When the (101) surface of Ba2ZnN2 (space group I4/mmm) is calculated with r²SCAN, the surface energy is 0.59 J/m2.
When Ag2 Mg1 Se4 Si1 (space group I4̄, no. 82) (donors: 10, acceptors: 10, bias: 0.3) is calculated with HSE06 with spin-orbit coupling, the theoretical E_g^dir − E_g is 0.05 eV and the DOS effective mass of electrons in the n region is 0.21 mₑ.
We ran r²SCAN on Ge2 Os2 Y1 (space group I4/mmm, no. 139) and found that its cell volume per atom is 17.7 Å3/atom.
When Ag1 O2 (space group P4₂/mnm, no. 136) is calculated with r²SCAN, the magnetic moment is 0.00 μB per atom.
We ran r²SCAN on Br5 I1 Lu2 (space group C2, no. 5) and found that its density is 3.79 g/cm^3, its decomposition energy ΔE_d (compound minus competing phases) is 20 meV/atom and its cohesive energy of the solid is 4.05 eV per atom.
We ran Boltzmann equation in PET-MAD, on a structure that the potential relaxed and DFT didn't on F6 Si1 Zn1 (space group R3̄, no. 148) (temperature: 300) and found that its off-diagonal fraction κ_OD/κ_L at 300 K (phonon Boltzmann transport, MLFF) is 6.00 %, its MLIP-BTE ratio of four-phonon to total scattering for heat-conducting modes at T = 300 K is 13.0 %, its MFP below which phonons contribute 50% of κ_lat at 300 K (ML potential, BTE) is 20.5 nm, its lattice contribution to the a-axis thermal conductivity at 300 K (MLFF + BTE) is 4.06 W/mK, its lattice thermal conductivity along the b axis at 300 K from the Boltzmann transport equation with a machine-learning potential is 4.06 W/mK and its c-axis lattice thermal conductivity at 300 K from the Boltzmann transport equation with a machine-learned potential is 5.39 W/mK.
We ran r²SCAN+U on Cr2 O3 (space group Immm, no. 71) and found that its density is 4.93 g/cm^3 and its decomposition energy ΔE_d (compound minus competing phases) is 64 meV/atom. As measured, Cr2 O3 (R-3c) has a density of 5.21 g/cm³ (specific gravity).
When Nd7ThB48 (space group Pm-3m) is calculated with r²SCAN, from the optical spectrum, the Drude plasma frequency is 5.38 eV.
We ran r²SCAN+U with the gap of HSE06, with independent particles on Cu3WO6 (space group Ia-3) and found that its k (film, λ = 193 nm) is 1.25 and its film n at 193 nm is 1.60.
We ran r²SCAN on LuScO3 (space group R-3) and found that its ΔH_f is -3.81 eV per atom.
When Cl3 Cs2 Ge1 I1 (space group Pnma, no. 62) is calculated with an optimally tuned hybrid with spin-orbit coupling, the theoretical E_gap is 4.41 eV.
We ran r²SCAN+rVV10 on Ba1 Co1 Hf4 K3 O12 (space group P3m1, no. 156) and found that its K_0 is 138 GPa.
We ran r²SCAN on Ge2 O5 Sn6 Ti2 (space group P2₁, no. 4) and found that its density is 5.21 g/cm^3, its decomposition energy ΔE_d (compound minus competing phases) is 118 meV/atom, its cohesive energy of the solid is 4.79 eV per atom and its total density of states (TDOS) at E_F is 0.02 per eV per atom.
We ran HSEsol on Ga2 H3 Hg1 P3 Te1 (space group Cmc2₁, no. 36) and found that its cell volume per atom is 19.5 Å3/atom.
We ran r²SCAN on BaLa2Mn4As4O2 (space group I4/mmm) and found that its density is 5.94 g/cm^3, its decomposition energy ΔE_d (compound minus competing phases) is 0 meV/atom and its cohesive energy of the solid is 4.81 eV per atom.
When Al6 Ni5 O14 (space group Pmma, no. 51) is calculated with r²SCAN, the maximum local magnetic moment is 1.60 μ_B, the net magnetization is 0.00 T and the energetic preference for ferromagnetism over the lowest-lying alternative ordering is -121 meV per magnetic atom.